Simulation summary

reaction HCOOH* → HCO* + OH* on Ru(10-15) precovered with 2.4 Me-amd per nm², 1.69 nm² cell, Me-amd: N,N'-dimethylacetamidinate | r²SCAN+rVV10//rev-vdW-DF2 (remark: the same calculation in rev-vdW-DF2 missed its lab check on clean surfaces' barriers; the clean surface's cell may differ in width) | energy of the transition state less that on the clean surface, both relative to the gas 0.33 eV
SiH3CH3_ad on the NiSi(111) facet terminated by both Ni and Si and already bearing CH2CHCH2 at a surface density of 1.7 nm⁻², 1.16 nm² cell | RPBE//rev-vdW-DF2 (remark: the same calculation in rev-vdW-DF2 missed its lab check on clean surfaces) | adsorption energy (negative if bound) 0.22 eV | change in adsorption energy from the clean surface (positive if weaker) 0.07 eV
a-GaZnO (Ga:Zn = 1:5), Ga atom (bonded to 4 O; 3.94 Å from the defect) at an O vacancy holding two H (charge +2; as one H on metal and a hydroxyl; the missing O was bonded to 2 Ga and 1 Zn; nearest metals Ga at 1.7 Å, Zn at 2.0 Å, Ga at 2.9 Å, Zn at 3.0 Å and Ga at 3.3 Å) | HSE06 on r²SCAN geometries (remark: such values missed their lab check; a learned potential made the glass) | quadrupole coupling C_Q of ⁷¹Ga -12.6 MHz
monoclinic HfO2(001) hydroxylated to 7.6 bridged OH groups/nm², surface Hf atom (bonded to 7 O, and to N of the adsorbate; 1.3 Å below the adsorbate-free surface's top heavy atom) beside intact adsorbed N2H4, coverage 0.95 per nm² | HSE06 ΔSCF on r²SCAN+rVV10 geometries (remark: its lab check passed, but had no case like this; less sure for a transition metal in a compound) | core-level Hf 4f7/2 binding-energy shift (relative to the substrate's own line) 0.24 eV
Mo-for-Co substitution at the Si-terminated CoSi2(111) ∥ 2L graphene CSL interface, most stable site, one solute atom per 1.10 nm², matched at 3:7 surface cells, rotated by 10.9°, graphene strained by 0.1% and 0.1% | r²SCAN+rVV10 (remark: an idealized interface, with no sites tried inside the graphene; a lower, rearranged form isn't counted) | shortest Mo-Si distance from the solute 2.36 Å | shortest Mo-Co distance from the solute 3.20 Å | Bader charge of the Mo solute 0.07 e | Voronoi volume of the Mo solute 16.9 Å³
4H-SiC (P63mc) doped with oxygen to 1.3×10²¹ cm⁻³ (2.78% of the carbon sites), periodic array of neutral dopants, site beside 4 Si (quasi-cubic), at the undoped r2SCAN lattice, site symmetry m, no spin-orbit coupling | LAK on r²SCAN geometries (remark: not checked against measurements; another form is close in energy, and other methods may prefer it; other states lie between the host-like edges) | calculated change in the band gap on doping (between the host-like band edges) 0.043 eV
monoclinic zirconium(IV) oxide (No. 14), scandium-on-zirconium substitution paired with a niobium-on-zirconium substitution, charge +1, spin 1/2, about C1 symmetry, nucleus: O with 3 Zr at 2.06 to 2.23 Å, 2.61 Å from the atom with the most spin | DD-PBE0 on HSE06 geometries (remark: a lower, rearranged state exists) | isotropic ¹⁷O hyperfine coupling a -15.7 MHz | axial ¹⁷O hyperfine coupling b (A∥ = a + 2b) -15.0 MHz | quadrupole coupling eQVzz/h of ¹⁷O -1.93 MHz | net spin on the atom (in its Voronoi cell) 0.088 electrons
a-InZnO (In:Zn = 1:1), Zn atom (with a share of the trapped electrons; neighbours O at 1.92 and 2.06 Å; nearest metal Zn at 2.54 Å; 2.66 Å from the defect) at an O vacancy holding one H (charge -1; as H on metal; the missing O was bonded to 1 In and 3 Zn; nearest metals Zn at 2.2 Å, Zn at 2.2 Å, Zn at 2.2 Å, In at 2.3 Å and Zn at 2.7 Å) | DFT (r2SCAN) (remark: not checked against measurements; a learned potential made the glass; it may ionize in a larger cell; metals trap two of the electrons, and in HSE06 such forms are almost never as stable as charge +1; without the cell's charged background, about 0.2 eV higher per unit of positive charge; with the core hole its sign may differ) | initial-state Zn 1s binding-energy shift (relative to its element's mean in the defect-free film) 1.38 eV | initial-state Zn 1s binding-energy shift (relative to the same atom without the defect) 1.29 eV
ordered Ga0.75Al0.25P (No. 215), silicon-on-phosphorus substitution, an ordered alloy | DD-RSH-CAM | distance from the Si atom to its nearest neighbour, Ga (charge 0) 2.38 Å | displacement of the Si atom from the lattice site (charge 0) 0.09 Å
the aqueous cleavage of the Si-Ge bond of Si(GeH3)3-GeH3 (a cluster model of SiGe) by water (helped by H3PO4), 3 further explicit waters, etchant at 1 mol/L, direct path with no adduct | r²SCAN-D4/SMD//B3LYP-D4 (remark: this method missed its lab check; rough, as its top isn't a saddle; ωB97M-V's barriers for Ge and SiGe are far above those from measured etch rates) | Gibbs energy barrier at 25 °C (largest rise from the reactants or any minimum reached first) 144.2 kJ/mol | log10 of the Eyring rate per bond in s⁻¹ (25 °C, 1 mol/L of etchant) -12.5
ordered AlSb0.75As0.25 (No. 215), sodium-on-aluminum substitution, an ordered alloy, with the pure elements as reservoirs | hybrid DFT (HSE06) (remark: not converged with the cell's size; not checked against measurements) | formation energy with Fermi level at valence band top (charge 0) 2.39 eV
reaction cyclo[C(CHC)CCHCHCH]* → cyclo[C(CH)CCHCHCH]* + C* on Al-terminated Ni2Al3(10-11) | harmonic transition-state theory on r²SCAN+rVV10//rev-vdW-DF2 (remark: the same calculation in rev-vdW-DF2 missed its lab check on barriers) | log10 of the forward rate constant in s⁻¹ (200 °C) 0.7 | log10 of the forward rate constant in s⁻¹ (300 °C) 2.9 | log10 of the forward rate constant in s⁻¹ (400 °C) 4.4 | log10 of the backward rate constant in s⁻¹ (300 °C, per site at unit coverages) 0.5
Ru2Al3 (I4/mmm), P trapped at a vacancy of Al, the lowest of the inequivalent Al sites, P next to 5 Ru and 5 Al, including the vacancy's formation, P taken from PH3 with release of H2, removed Al referred to the pure element | DFT (r2SCAN) (remark: not checked against measurements) | solution energy (without zero-point energy) -0.08 eV | solution energy (with zero-point energy) -0.26 eV
rock salt GaN with Ca on 16.7% of the cation sites and Nb on 8.33% of the cation sites, stress-free, one quasi-random Ga36Ca8Nb4N48 cell | DFT-PBEsol (remark: the same calculation in r2SCAN+rVV10 missed its lab check) | energy relative to the wurtzite phase 438.1 meV per formula unit
amorphous In-Ga oxide (In:Ga = 2:1), O atom (of a hydroxyl; neighbours In at 2.19 Å (which has 6 O), In at 2.34 Å (6 O), In at 2.49 Å (6 O); H at 0.979 Å; 0.98 Å from the defect) at interstitial H (charge +1; as a hydroxyl; nearest metals In at 2.5 Å, In at 2.7 Å, In at 2.7 Å, In at 2.8 Å and In at 2.9 Å) | HSE06 ΔSCF on r²SCAN geometries (remark: a learned potential made the glass; without the cell's charged background, about 0.2 eV higher per unit of positive charge) | core-level O 1s binding-energy shift (relative to its element's mean in the defect-free film) 1.20 eV
sapphire (aluminum(III) oxide), lithium-on-aluminum substitution, net spin 1 μB at charge +1 and 0 μB at charge 0 | HISS + one-dimensional multiphonon theory with HSE06 coupling (remark: such values missed their lab check badly, and real capture can be far faster) | direct multiphonon capture cross-section at 300 K (hole capture at charge 0) 2.3e-15 cm²
a-InZnO (In:Zn = 2:1), O atom (bonded to 3 In and 2 Zn; 3.07 Å from the defect) at an O vacancy (charge +2; the missing O was bonded to 3 In and 1 Zn; nearest metals Zn at 2.0 Å, In at 2.4 Å, In at 2.5 Å, In at 2.6 Å and In at 3.3 Å) | HSE06 on r²SCAN geometries (remark: such values missed their lab check; a learned potential made the glass) | quadrupole coupling C_Q of ¹⁷O -2.68 MHz
an O vacancy with added H and OH near the interface of SiO2 on Si(001) (model 2), 0.8 Å into the Si from interface 1 | DFT (r2SCAN) (remark: one site in one model; a metastable level in HSE06; a lower structure may be missing; the same calculation in HSE06 missed its lab check) | transition level above valence band of Si (+2/+1) 0.02 eV
amorphous La2Si2O7, reaction La-O + H2S → La-SH + H-O of one molecule with one La-O bond, at one 2.51 Å bond picked as typical, with the attacked La bonded to 8 O, and the leaving O to 1 Si and 3 La at angles of 103°, 106° and 118° to the bond, before the molecule comes | r²SCAN+rVV10 (remark: a learned potential made the glass) | Bader charge of the attacked La 2.25 e | Bader charge of the leaving O -1.53 e
F⁻-assisted aqueous-phase H2O2 oxidation of Si-H in SiH3-H, 3 further explicit waters, etchant at 1 mol/L, its parts already together, multistep oxidation | PBE0-D3(BJ)/SMD//B3LYP-D4 (remark: this method missed its lab check) | Gibbs energy barrier at 25 °C (largest rise from the reactants or any minimum reached first) 106.2 kJ/mol | log10 of the Eyring rate per bond in s⁻¹ (25 °C, 1 mol/L of preassociated etchant) -5.8
amorphous 1:3:2 indium-gallium-zinc oxide, O atom (bonded to 2 Ga and 1 Zn; 2.77 Å from the defect) at interstitial H (charge +1; as a hydroxyl; nearest metals Ga at 2.4 Å, In at 2.6 Å, Ga at 2.7 Å, Zn at 2.9 Å and Ga at 3.2 Å) | DFT (r2SCAN) (remark: not checked against measurements; a learned potential made the glass; without the cell's charged background, about 0.2 eV higher per unit of positive charge; with the core hole its sign may differ) | initial-state O 1s binding-energy shift (relative to its element's mean in the defect-free film) 0.55 eV | initial-state O 1s binding-energy shift (relative to the same atom without the defect) 0.07 eV
columbium carbide (NbC) (No. 225), in tension along [111], other stresses relaxed | RPBE | true tensile stress (at 1% tensile strain) 4.18 GPa | true tensile stress (at 2.5% tensile strain) 10.4 GPa | true tensile stress (at 5% tensile strain) 20.3 GPa | true tensile stress (at 7.5% tensile strain) 29.4 GPa | true tensile stress (at 10% tensile strain) 38.1 GPa
formation of [Ge(C2H4NO2)2(OH)3]⁻ from [Ge(C2H4NO2)2(OH)2] and H2O in aqueous solution with release of H⁺, ligand, in any protonation state: glycinate | ωB97M-V/SMD//B3LYP-D4 with no outer waters and a literature proton hydration energy (remark: this method missed its lab check; the method's mean absolute error on like measurements is 4.1 log units) | pKa at 25 °C 11.7 | standard Gibbs energy of reaction at 25 °C 66.6 kJ/mol
elementary step *HfNF2 → *HfF2 + *N on the Hf/N-terminated (100) facet of HfN | r²SCAN+rVV10//rev-vdW-DF2 (remark: this method puts whole depositions too far uphill) | reaction energy (each species adsorbed separately) 2.23 eV
GaN (P63mc) at a doping level of 2.7×10²¹ cm⁻³ (6.25% substitution of N by P), periodic array of neutral dopants, at the undoped r2SCAN lattice, site symmetry 3m | DFT (r2SCAN) (remark: not checked against measurements) | mean nearest-neighbor distance of P 2.157 Å | shortest nearest-neighbor distance of P 2.147 Å | longest nearest-neighbor distance of P 2.187 Å | displacement of P from the lattice site 0.07 Å | mean nearest-neighbor distance of the replaced atom in the undoped host 1.948 Å
the gas-phase protolysis ScBr2Cl + HCl → ScBrCl2 + HBr | CCSD(T)//ωB97X-D3(BJ) (remark: the same calculation in ωB97M-V missed its lab check on transition metals' reaction enthalpies) | reaction enthalpy at 298 K 2.6 kJ/mol
bare Ta(110), O atom (in CO; bonded to C, and to 2 Ta of the surface) of the adsorbed product of the step Mo(CO)6 → Mo(CO)5* + CO*, coverage 0.81 per nm² | r²SCAN+rVV10 (remark: the product may have lower forms) | bond length O-C 1.36 Å | shortest bond length O-Ta (to the surface) 2.16 Å | longest bond length O-Ta (to the surface) 2.19 Å | height above the adsorbate-free surface's top heavy atom 1.6 Å
(Mg, Si)-codoped w-Al0.67Sc0.33N with Mg on 2.08% and Si on 2.08% of cation sites, stress-free, one quasi-random Al30Sc16SiMgN48 cell, uniform polarization reversal through the layered hexagonal structure | r²SCAN+rVV10 (remark: not checked against measurements) | switching barrier 83.8 meV per formula unit | energy of the reversed state relative to the start, with the dopants left in place 6.1 meV per formula unit | spontaneous polarization (half the charge switched along c) 111.0 μC/cm²
alpha-quartz germanium(IV) oxide (No. 152), aluminum-on-germanium substitution, charge 0, spin 1/2, about C1 symmetry, nucleus: Al with 4 O at 1.70 to 1.87 Å, part of the defect, 1.87 Å from the atom with the most spin | PBEsol on HSE06 geometries (remark: HSE06, which gave the structure, may spread the hole too far) | quadrupole coupling eQVzz/h of ²⁷Al 13.2 MHz | net spin on the atom (in its Voronoi cell) -0.010 electrons
wurtzite ZnO (P63mc), Li on Zn's site next to a vacancy of Zn, charge -1, spin 1, about C1 symmetry, nucleus: O with 3 Zn at 2.00 to 2.02 Å, 3.68 Å from the atom with the most spin | DD-PBE0 on HSE06 geometries | isotropic ¹⁷O hyperfine coupling a -26.2 MHz | axial ¹⁷O hyperfine coupling b (A∥ = a + 2b) -62.2 MHz | quadrupole coupling eQVzz/h of ¹⁷O -12.9 MHz | net spin on the atom (in its Voronoi cell) 0.841 electrons
O interstitial near the amorphous HfO2/amorphous InGa3Zn2O8 interface, 1.1 Å into the amorphous InGa3Zn2O8 from interface 1, bonded to 1 Hf + 1 O at charge +2, bonded to 1 Ga + 1 Hf + 1 In at charge -2 | hybrid DFT (HSE06) (remark: one site in one model; includes a wider rearrangement of the stack; not converged with the cell's size; this method missed its lab check) | transition level above valence band of amorphous InGa3Zn2O8 (0/-2) 1.73 eV | transition level below conduction band of amorphous InGa3Zn2O8 (0/-2) 1.13 eV | transition level above valence band of amorphous HfO2 (0/-2) 1.20 eV | transition level below conduction band of amorphous HfO2 (0/-2) 4.35 eV
Cl on O's site in amorphous In-Ga-Zn oxide (In:Ga:Zn = 3:2:1), at an O site originally bonded to Ga at 1.82 Å, Zn at 1.88 Å, In at 2.14 Å | hybrid DFT (HSE06) (remark: a learned potential made the glass; not checked against measurements; one site in one model) | Fermi level, counted upwards from the conduction band minimum, at which the ion takes two electrons and parts into a neutral O vacancy and a distant ion (charge +1) 0.49 eV